reaction SiCH3* → CH3* + Si* on Si-terminated IrSi(011) (axes b < a < c)
functional: rev-vdW-DF2
remark: not checked against measurements
reaction energy E_rxn, non-interacting separate adsorbates: -0.09 eV

ferroelectric orthorhombic (Pca2_1) HfO2 with 6.25% uncompensated oxygen vacancies (per O site), uniform P → −P switching, polar ↔ spacer layer conversion, unstressed Hf32O60 cell
functional: r²SCAN+rVV10
saddle-point volume per cation site: 32.86 Å3
calculated Eg (at the transition state): 0.94 eV

Al_Hf–V_O complex at the 180° (010) domain wall in orthorhombic Pca2_1 Hf0.5Zr0.5O2, with the tetragonal pattern reversed and the polar layers in register, which is locally Pbca, cations ordered in planes that alternate along c, charge +1, defect at (0, 0, 0) and (0.25, -0.25, 0.25) of the non-polar parent's cell, 3-fold O site, one defect per 53 Å² of wall
functional: r²SCAN+rVV10
smallest Al bond length, most stable domain-wall configuration: 1.83 Å
Al Bader charge at the energetically favored wall site: 2.59 e
distance from Al to its nearest bonded neighbor in the preferred domain: 1.82 Å
AIM charge of Al (Bader partitioning) in the domain of lowest energy: 2.59 e

Si (silicon), Ge_Si-F_i, charge +1, atom: Si with 1 F at 1.75 Å, 2 Si at 2.32 Å and 1 Ge at 2.36 Å, 1.7 Å from the defect
functional: PBEsol ΔSCF on r²SCAN geometries
remark: such values missed their lab check; one k-point can split like atoms by about 0.3 eV; the frozen core may make Si's shifts 10 to 20% too large
Si 2p XPS chemical shift relative to the defect-free host: 1.44 eV

CF3CH2OCF2CHF2⁻(g, loosely bound complex) → CF3CH2OCF2⁻(g) + CHF2(g), parent molecule: 1,1,2,2-tetrafluoroethyl 2,2,2-trifluoroethyl ether
functional: ωB97M-V//ωB97X-D3(BJ)
remark: not checked against measurements
E_diss at 0 K: 3.04 eV

wurtzite-type AlN with calcium substituted on 8.33% and titanium on 8.33% of the cation sites, (0001) film, +3% epitaxial strain, one Al40Ca4Ti4N48 SQS supercell
functional: HSE06 on r²SCAN+rVV10 geometries
remark: this method missed its lab check
calculated Eg (counting any defect levels): 2.94 eV

hydroxylated α-cristobalite SiO2(101) with 4.9 single silanols per nm², etch step (*O)3SiF + FNO(g) → (*O)2SiF2 + *ONO (FNO breaking the Si-O back bond), periodic surface cell, 1.63 nm² in area
functional: ωB97M-V//r²SCAN+rVV10
remark: r2SCAN+rVV10 missed its lab check on barriers; a lower path may exist
activation energy from the adsorbed state: 0.87 eV
apparent activation barrier relative to the separated reactants: 0.41 eV
transition-state energy relative to the final state, ETS − EFS: 0.15 eV
overall barrier (largest rise from any state to a later one): 0.87 eV

exchange reaction NbCl5(g) + Al(CH3)3(g) → Nb(CH3)Cl4(g) + Al(CH3)2Cl(g)
functional: transition-state theory with Eckart tunneling on PBE0-D3(BJ)//ωB97X-D3(BJ)
remark: not checked against measurements; in ωB97M-V at 300 °C it's limited by collisions, so only an upper bound; overstated, as the saddle lies below the reactants
log₁₀[k∞(100 °C)/(cm³ molec⁻¹ s⁻¹)]: -9.5
log₁₀[k∞(200 °C)/(cm³ molec⁻¹ s⁻¹)]: -9.6
log₁₀[k∞(300 °C)/(cm³ molec⁻¹ s⁻¹)]: -10.1
log₁₀[k∞(400 °C)/(cm³ molec⁻¹ s⁻¹)]: -10.7

amorphous indium-gallium oxide (1:5 In:Ga), Ga atom (neighbours O at 1.84, 1.89, 1.96, 2.00 and 2.03 Å; nearest metal Ga at 3.07 Å; 2.43 Å from the defect) at interstitial H (charge +1; as a hydroxyl; nearest metals Ga at 2.3 Å, Ga at 2.4 Å, Ga at 2.5 Å, Ga at 2.8 Å and Ga at 3.4 Å)
functional: r2SCAN
remark: not checked against measurements; a learned potential made the glass; includes a lasting rearrangement of the glass; without the cell's charged background, about 0.2 eV higher per unit of positive charge; with the core hole its sign may differ
initial-state gallium 1s core-electron binding energy minus its mean value in the film without defects: 0.13 eV
Ga 1s binding energy shift in the initial-state approximation, relative to the same atom without the defect: 0.11 eV

tetragonal (P42/nmc) Hf0.5Zr0.5O2 with Ga on 6.25% of the cation sites and compensating vacancies on 1.56% of the O sites, clamped to the polar phase's (001) plane at -3% biaxial strain, in its own lowest orientation, one quasi-random Hf15Zr15Ga2O63 cell
functional: r²SCAN+rVV10
remark: this method missed its lab check
mean static k value at fixed strain: 42.5
total (electronic + ionic) out-of-plane dielectric constant at fixed strain, with the fourfold axis normal to the film: 17.7
lowest eigenvalue of the clamped static dielectric tensor: 17.7
intermediate principal static κ at fixed strain: 44.8
largest principal static dielectric constant at fixed strain: 64.9

CH2=CF → CH2C + F (gas phase), parent molecule: 1-fluorovinyl radical
functional: PBE0-D3(BJ)//ωB97X-D3(BJ)
remark: not checked against measurements
D_0: 4.16 eV

self-trapped holes (a peroxide at charge +2) in amorphous In-Zn oxide (In:Zn = 2:1), on atoms within a few Å of an O site at the top of the valence band, originally bonded to Zn at 1.88 Å, Zn at 1.90 Å, In at 2.05 Å, Fermi level at the conduction band minimum, against the perfect film
functional: HISS
remark: a learned potential made the glass; not checked against measurements, and a related check on crystals missed; a single hole may be bound too weakly; one site in one model; includes a lasting rearrangement of the glass; a lower form of another sort isn't counted
formation energy in charge state +1: 2.08 eV